HSE06-D3(BJ)//r2SCAN+rVV10 gives the etch step (*O)2SiF2 + CF3(g) → (*O)SiF2(CF3) + *O• (CF3• breaking the Si-O back bond, from the Si side) on SiO₂ (amorphous, F coverage 4.1 nm⁻²) (site starting with two Si–F bonds (1.56, 1.58 Å) and two Si–O bonds (1.60, 1.61 Å) on one Si, rupture of the 1.61 Å bond, 1.45 nm² per cell) (remark: not checked against measurements; one patch of a glass that a learned potential made; one site of one small amorphous model; the surface is metastable, as it has a lower form) a reactant adsorption energy (negative if bound) of -0.22 eV.